ordered Sn0.25Ge0.6875Si0.0625 (P3m1, trigonal), neutral germanium monovacancy (site 1 of 11), 48-site supercell, all Δμ = 0 relative to the elemental phases
functional: PET-MAD-S 1.6 (machine-learned potential)
formation energy E_f: 2.92 eV